compound; space group; case; method; remark; result
MgZn₃S₄; No. 121; Li_Zn, 4d site at (0, 0.5, 0.25); r2SCAN with HSE06 band edges; further charges may be stable; "unpaired electrons (charge 0) 1; unpaired electrons (charge -1) 0.00"
caesium selenocyanate (CsSeCN); No. 62; (100)-oriented surface, top layer Se, then CsC, from the bulk band edges; HSE06; -; ionization energy 6.0 eV